Simulation summary

4H-carborundum, Zn_{Si}, on the hexagonal site of Si, net spin 3 μB at charge +1 and 2 μB at charge 0; HISS (remark: the spin is unsure; such barriers missed their lab check, and real ones can be far lower); classical hole trapping barrier from configuration-coordinate potential energy curves, defect charge 0 before capture: 0.00 eV; nonradiative hole capture barrier in the Marcus approximation, charge state 0 before capture: 0.00 eV
HfZrO4 (Pc), Fe on Hf's site, net spin 4 μB at charge +2 and 5 μB at charge +1, in a metastable form at charge +2; HSE06 hybrid DFT (remark: the same atoms are lower as another defect; may be a broken-symmetry spin state; the spin is unsure; the host also self-traps holes; such barriers missed their lab check, and real ones can be far lower); classical hole trapping barrier from configuration-coordinate potential energy curves, defect charge +1 before capture: 0.12 eV
monoclinic HfO2 (P21/c), C on O's site next to a vacancy of O, on the O site with 4 Hf neighbours at a mean 2.20 Å and the O site with 3 Hf neighbours at a mean 2.08 Å, net spin 1 μB at charge -1 and 0 μB at charge -2, in a metastable form at charge -2; DD-r2SCAN (remark: such barriers missed their lab check, and real ones can be far lower); classical barrier for electron capture at charge state -1 (configuration-coordinate diagram): 0.01 eV; Marcus-theory energy barrier to electron capture, initial charge -1: 0.00 eV
monoclinic zirconium oxide (P21/c), N_{O}, on the O site with 3 Zr neighbours at a mean 2.09 Å, net spin 0 μB at charge +3 and 1 μB at charge +2, in a metastable form at charge +2; HSE06 hybrid DFT (remark: one charge is never the lowest (negative U); the spin is unsure; a lower electronic state was found; the carrier changes its orbital on the way; one vibration describes it poorly; from an extrapolated curve; such barriers missed their lab check, and real ones can be far lower); classical barrier for electron capture at charge state +3 (configuration-coordinate diagram): 0.03 eV
α-quartz silicon dioxide (P3221), C_{Si}–H_{i} pair, net spin 1 μB at charge 0 and 0 μB at charge -1, in a metastable form at charge -1; HSE06 hybrid DFT (remark: it has rearranged away from the named sites; one charge is never the lowest (negative U); such barriers missed their lab check, and real ones can be far lower); classical barrier for electron capture at charge state 0 (configuration-coordinate diagram): 0.03 eV; Marcus-theory energy barrier to electron capture, initial charge 0: 0.02 eV; nonradiative hole capture barrier in the Marcus approximation, charge state -1 before capture: 2.10 eV
bixbyite indium sesquioxide (Ia-3), Mg_{In}–V_{In} pair, on the In site with 6 O neighbours at a mean 2.18 Å and the In site with 6 O neighbours at a mean 2.19 Å, net spin 2 μB at charge 0 and 1 μB at charge -1; HISS (remark: the carrier changes its orbital on the way; one vibration describes it poorly; the host also self-traps holes; from an extrapolated curve; such barriers missed their lab check, and real ones can be far lower); classical hole trapping barrier from configuration-coordinate potential energy curves, defect charge -1 before capture: 0.01 eV